Calculated properties

- Ag5Al (space group Pmmn): DFT-r2SCAN shortest Ag–Ag distance 2.82 Å, nearest-neighbour bond length d(Ag–Al) 2.86 Å
- YPt2Si2 (space group I4/mmm, #139): DFT-r2SCAN unscreened free-carrier plasma energy ħω_p 5.20 eV, lowest unscreened intraband plasma energy over electric-field directions 4.78 eV, quasi-static Q_LSPR (−ε_1/ε_2) at 633 nm 0.23, fraction of incident sunlight absorbed by an opaque specimen 41 %, light transmittance τ_v of a 10 nm layer 34 %, average imaginary part of the interband relative permittivity (800–2500 nm) 30